bare Cu(111) versus amorphous SiO2 with 4.1 OH per nm², initial uptake of (cyclopentadienyl)tris(dimethylamido)hafnium after the inhibitor pivalic acid (100 Pa; a layer with a one-molecule gap in each cell wherever it stays), precursor at 10 Pa by transition-state theory on r²SCAN+rVV10 (no better than guessing on published processes) (remark: this method missed its lab check on sticking probabilities; first steps on ideal surfaces, not a film's selectivity; one patch of a glass that a learned potential made; the slab has a lower form; this approach missed its lab check on selectivity; uptake on Cu(111) is rough; uptake on SiO2 is rough) -> decadic logarithm of the uptake rate ratio r(Cu(111))/r(SiO₂) at 150 °C 0.5, decadic logarithm of the uptake rate ratio r(Cu(111))/r(SiO₂) at 250 °C 0.8